Calculated properties

Q: What does DFT (LDA) give for ordered Sn0.5Ge0.5Te2 (space group P-3m1)?
A: The enthalpy of formation is -0.05 eV atom⁻¹.

Task: estimate the DFT-PBEsol result for ordered HfSn0.5Ge0.5O4 (space group Immm).
Answer: transverse acoustic velocity vT in polycrystalline form 3.548 km/s and θD^el 521.0 K